Calculated properties

GGA-PBEsol run on monoclinic germanium disulfide (space group Pc, No. 7), Si_Ge defect (site 5 of 6), site fraction 1/12 finished: substitution energy E_sub = -1.0 eV
r2SCAN+SOC run on monoclinic copper germanium telluride (space group Cm, No. 8), Pt_Cu defect, site fraction 1/10 (remark: doubtful: it includes the strain energy of another functional's geometry) finished: substitution energy E_sub = 0.4 eV
MACE-MPA-0 (machine-learned potential) run on monoclinic ScHf4N5 (space group C2/m, No. 12), P_N defect (site 1 of 3), site fraction 1/15 finished: substitution energy E_sub = 2.4 eV
HSE run on Ag (space group Fm-3m), In substituting for Ag, 1 in 27 finished: substitution energy E_sub = -0.3 eV
GAM run on tetragonal Sc4AgZn (space group P4/mmm, No. 123), Al_Zn defect, site fraction 1/4 finished: substitution energy E_sub = -0.3 eV
optB86b-vdW run on CuAlSSe (space group Cc), P substituting for S, 1 in 10 (remark: doubtful: it includes the strain energy of another functional's geometry) finished: substitution energy E_sub = 1.8 eV
r²SCAN run on GeSi5C5Sn (space group P3), V substituting for Si (site 1 of 3), 1 in 15 finished: substitution energy E_sub = 1.3 eV
GGA-PBEsol run on triclinic HgAl2SeTe3 (space group P1, No. 1), Sb_Se defect, site fraction 1/5 (remark: doubtful) finished: substitution energy E_sub = 1.9 eV
GGA-PBEsol run on tetragonal HfNi2Si2 (space group I4/mmm, No. 139), Al_Ni defect, site fraction 1/10 finished: substitution energy E_sub = 1.1 eV
r²SCAN run on monoclinic Cd3SbBr3 (space group Pm, No. 6), Ga_Cd defect (site 1 of 3), site fraction 1/12 (remark: doubtful) finished: substitution energy E_sub = 1.3 eV
HSE run on monoclinic TiAl2 (space group C2/m, No. 12), Cd_Ti defect, site fraction 1/18 finished: substitution energy E_sub = 2.5 eV
HSE run on cubic CsRbHgTe (space group F-43m, No. 216), Sb_Te defect, site fraction 1/8 (remark: doubtful: it includes the strain energy of another functional's geometry) finished: substitution energy E_sub = 2.4 eV
SevenNet-0 (machine-learned potential) run on monoclinic Nb3B4 (space group C2/m, No. 12), Zr_Nb defect (7-fold site), site fraction 1/15 finished: substitution energy E_sub = 0.0 eV
r²SCAN run on AgAlS2 (space group P3m1), Sn substituting for Al, 1 in 9 finished: substitution energy E_sub = 2.8 eV
SevenNet-l3i5 (machine-learned potential) run on C15 NbCo2 (space group Fd-3m), Hf substituting for Co, 1 in 16 finished: substitution energy E_sub = 0.3 eV
MACE-MPA-0 (machine-learned potential) run on Ba4Ru3O10 (space group Cmce), Cl substituting for O (site 1 of 4), 1 in 20 finished: substitution energy E_sub = 1.5 eV
r²SCAN run on scheelite-type calcium molybdate (space group I41/a, No. 88), P_O defect, site fraction 1/16 finished: substitution energy E_sub = 6.6 eV
vdW-DF2 run on hexagonal Zr3O (space group P6322, No. 182), Se_O defect, site fraction 1/6 finished: substitution energy E_sub = 5.1 eV
HSE run on stannite Cu2CdSiTe4 (space group I-42m), Pd substituting for Cd, 1 in 4 (remark: doubtful: it includes the strain energy of another functional's geometry) finished: substitution energy E_sub = 1.1 eV
r2SCAN+rVV10 run on Ca3WN3 (space group P63/m), P substituting for N, 1 in 12 (remark: doubtful: it includes the strain energy of another functional's geometry) finished: substitution energy E_sub = 1.2 eV
HSE run on MnGa2Se4 (space group I-4), Cr substituting for Mn, 1 in 5 finished: substitution energy E_sub = 0.9 eV
PET-OMat-S (machine-learned potential) run on trigonal CdHg2Zn3S6 (space group P3m1, No. 156), Ga_Zn defect (site 2 of 3), site fraction 1/9 finished: substitution energy E_sub = 0.7 eV
r²SCAN run on rhombohedral TiNbC (space group R3m, No. 160), P_C defect (site 2 of 2), site fraction 1/8 finished: substitution energy E_sub = 0.9 eV
LDA run on monoclinic gallium(III) selenide, In_Ga defect (site 2 of 2), site fraction 1/12 (remark: doubtful: it includes the strain energy of another functional's geometry) finished: substitution energy E_sub = 0.3 eV
HSE run on rhombohedral GeSi11 (space group R3, No. 146), Sn_Ge defect, site fraction 1/4 (remark: doubtful: it includes the strain energy of another functional's geometry) finished: substitution energy E_sub = 0.5 eV
r2SCAN+SOC run on Co2HfSi2 (space group I4/mmm), Na substituting for Hf, 1 in 5 finished: substitution energy E_sub = 2.6 eV
MS-PBEl run on D03 Cu3Al, Cr_Al defect, site fraction 1/8 (remark: doubtful: it includes the strain energy of another functional's geometry) finished: substitution energy E_sub = 1.6 eV
r²SCAN run on cubic MnRu2As (space group Fm-3m, No. 225), Co_Ru defect, site fraction 1/16 finished: substitution energy E_sub = 0.1 eV
HSE run on hexagonal SrAl2P2 (space group P63/mmc, No. 194), Ga_Al defect, site fraction 1/12 (remark: doubtful: it includes the strain energy of another functional's geometry) finished: substitution energy E_sub = 0.2 eV
r2SCAN+D3(BJ)-ATM run on AgAlTe2 (space group I-42d), Rh substituting for Al, 1 in 8 finished: substitution energy E_sub = 2.3 eV
LAK run on Ag3VSSe3 (space group R3m), P substituting for S, 1 in 4 (remark: doubtful: it includes the strain energy of another functional's geometry) finished: substitution energy E_sub = 1.6 eV
TM run on In2Ga2Al3As7 (space group Cm), Mg substituting for Al (site 3 of 3), 1 in 9 (remark: doubtful: it includes the strain energy of another functional's geometry) finished: substitution energy E_sub = 0.5 eV